First-principles data

formula  space group  case  theory  remark  result  expt.
Mg3WO6  R-3  O vacancy, site 18f at 0.02 0.2 0.4, in the growth that favours it most  r2SCAN with HSE06 band edges  further charges may be stable  formation energy with Fermi level in mid gap -0.42 eV  -
SrCa₈Sb₆  R3̄  (101̄0) surface, outermost layer SrCa₈Sb₆, subsurface SrCa₈Sb₆  r2SCAN+rVV10  -  surface energy 0.77 J/m²  -
Pb5ZrTi4O15  Cmm2  Pb vacancy, site 2a at 0 0 0  r2SCAN with HSE06 band edges  -  transition level above valence band (0/-2) 0.12 eV; transition level below conduction band (0/-2) 3.08 eV  -
SrInF₅  C2/c  (112̄) surface, outermost layer F, subsurface F and F, from the bulk band edges  HSE06 hybrid DFT  -  electron affinity 3.03 eV  -
ZnAs2  P21/c  As and Zn on each other's sites, charge: 0  r2SCAN meta-GGA  -  energy to exchange two nearby atoms 2.32 eV  -
InGaAs2  I-42d  In vacancy, in the growth that favours it most  r2SCAN+rVV10 with HSE06 band edges  -  formation energy with Fermi level in mid gap 2.76 eV  -
clinopyroxene ZnSiO3  C2/c  (110) surface, ending in O (out of SiO2) over SiO (out of SiO2) and O, from the bulk band edges  r2SCAN meta-GGA  -  electron affinity 4.73 eV  -
magnesium selenite  Pnma  Sc_{Mg}, in the growth limit that most favours this defect  r2SCAN with HSE06 band edges  -  formation energy with Fermi level at valence band top (charge +1) -1.26 eV; formation energy with Fermi level at valence band top (charge 0) 2.69 eV; formation energy with Fermi level at valence band top (charge -1) 5.61 eV  -
RaPb₂I₆  C2/m  -  HSE06 hybrid DFT  -  calculated layer band gap 3.56 eV  -
Nb₆Zn₇  R3̄m  (101̄1) surface, outermost layer a half layer of Zn, subsurface 2 Zn  r2SCAN meta-GGA  -  outer atoms move out from slab middle (Zn) -0.22 Å  -
SrInSn  P6₃/mmc  (101̄0) surface, outermost layer 0.5 Sr (out of 2 Sr), subsurface In (out of InSn), Sn (out of InSn), 1.5 Sr (out of 2 Sr) and InSn  r2SCAN meta-GGA  -  outer atoms move out from slab middle (Sr) -0.26 Å  -
yttrium metaborate  Ibam  v_{Y}, in the growth limit that most favours this defect  r2SCAN with HSE06 band edges  -  formation energy with Fermi level at valence band top (charge +2) 5.46 eV; formation energy with Fermi level at valence band top (charge +1) 5.18 eV; formation energy with Fermi level at valence band top (charge 0) 7.15 eV; formation energy with Fermi level at valence band top (charge -1) 8.83 eV; formation energy with Fermi level at valence band top (charge -2) 9.78 eV; formation energy with Fermi level at valence band top (charge -3) 12.62 eV  -
TeSe₂  C2  (201) surface, outermost layer a half layer of Te, subsurface Se, from the bulk band edges  HSE06 hybrid DFT  -  electron affinity 4.11 eV  -
SbOCl  P21/c  (100) surface, ending in Cl over Sb and Cl  r2SCAN meta-GGA  -  empty surface states below conduction bottom 0.10 eV; tensile surface stress averaged over directions 0.1 N/m  -
AlAs  F-43m  Zr migration by the interstitial mechanism, zinc-blende, charge +1, unpaired electrons: 3  HSE06 hybrid DFT  If the spin changes on the way, to 1 unpaired electrons, the barrier in r2SCAN could be as low as 1.82 eV  migration barrier (in all three dimensions) 2.34 eV  -
zincblende silicon carbide  -  O_{C}-B_{C} associate  r2SCAN meta-GGA  -  lowest energy found relative to the nearest pair (charge +1, 4.36 Å apart) 0.42 eV  -
AgIn₅Se₈  P4̄2m  v_{Se}, Wyckoff position 4n (0.28, 0.28, 0.88)  r2SCAN+rVV10 with HSE06 band edges  -  unpaired electrons (charge +1) 1; unpaired electrons (charge 0) 0.00  -
Ag2CdO4  I41/a  -  r2SCAN with HSE06 band edges  only lower bounds  p type limit above valence band 0.25 eV; n type limit below conduction band -1.06 eV  -
A15 Cr₃Ge  -  (100) surface, outermost layer Cr₂Ge, subsurface Cr  r2SCAN meta-GGA  -  work function 4.66 eV  -
tetragonal lead titanate  -  Feᵢ  HSE06 hybrid DFT  further charges may be stable  emission width at 300 K (electron capture at charge +3) 0.59 eV  -
Cr₅B₃  I4/mcm  (101) surface, outermost layer B, subsurface Cr, B and Cr  r2SCAN meta-GGA  -  work function 4.79 eV  Cr5B3 (I4/mcm): work function = 2.72 eV (extrapolated to 0 K from linear high-temperature dependence)
ordered Mg₀.₇₅Hg₀.₂₅Br₂  R3̄m  -  r2SCAN+rVV10  -  layer electron affinity 4.70 eV; layer thickness between outermost nuclei 3.08 Å; layer strain when freed 0.0 %; layer spacing in the crystal 6.29 Å; shortest contact between layers 3.87 Å  -
T2-MgAl₂C₂  -  vanadium substitutional on Mg, in the growth limit that most favours this defect  r2SCAN with HSE06 band edges  -  formation energy with Fermi level at valence band top (charge +3) 0.72 eV; formation energy with Fermi level at valence band top (charge +2) 0.57 eV; formation energy with Fermi level at valence band top (charge +1) 0.68 eV; formation energy with Fermi level at valence band top (charge 0) 1.33 eV; formation energy with Fermi level at valence band top (charge -1) 4.07 eV; formation energy with Fermi level at valence band top (charge -2) 7.10 eV  -
θ-alumina  -  diffusion of interstitial Ni, neutral charge state  HSE06 hybrid DFT  this method missed its lab check  migration barrier (along [0 1 0]) 0.49 eV  -
Sr₈PtSi₂O₁₄  C2  v_{Pt}  HSE06 hybrid DFT  -  transition level above valence band (0/-2) 1.51 eV; transition level below conduction band (0/-2) 2.52 eV; transition level above valence band (-2/-4) 2.04 eV; transition level below conduction band (-2/-4) 1.99 eV  -
Ga₂AlN₃  Imm2  (132) surface, outermost layer Ga₂AlN₃, subsurface Ga₂AlN₃, from the bulk band edges  r2SCAN meta-GGA  -  ionization potential 6.17 eV  -
CdPdF₆  R3̄  Hᵢ  r2SCAN with HSE06 band edges  -  transition level above valence band (+1/0) 2.45 eV; transition level below conduction band (+1/0) 1.63 eV; transition level above valence band (0/-1) 3.39 eV; transition level below conduction band (0/-1) 0.69 eV  -
Te₀.₇₅Se₀.₂₅O₃  R3̄c  statistically disordered mixed crystal  HSE06 hybrid DFT  -  calculated band gap with spin-orbit coupling 2.54 eV; calculated gap bowing 1.26 eV  -
Sr₂RhRuO₆  R3̄  (101̄4) surface, outermost layer a half layer of O, subsurface a half layer of O and Sr₂RhRuO₂, from the bulk band edges  HSE06 hybrid DFT  -  electron affinity 4.89 eV  -
Y6GaTe5  C2/m  (131) surface, ending in Y over Y4GaTe5  r2SCAN+rVV10  -  work function 3.16 eV  -
Gd₆MoO₁₂  R3̄  Gd–Mo antisite pair, charge: 0  r2SCAN meta-GGA  -  energy to exchange two nearby atoms 1.47 eV  -
K₅AgO₂S  P4/mmm  v_{K}, Wyckoff site 1a, x = 0, y = 0, z = 0  r2SCAN+rVV10 with HSE06 band edges  further charges may be stable  zero phonon line (electron capture at charge 0) 1.90 eV; relaxation energy (electron capture at charge 0) 0.63 eV; mean phonon energy (electron capture at charge 0) 59 meV; lower bound on the Huang Rhys factor (electron capture at charge 0) 10.7; classical barrier to nonradiative capture (electron capture at charge 0) 0.64 eV; emission peak if radiative (electron capture at charge 0) 1.27 eV  -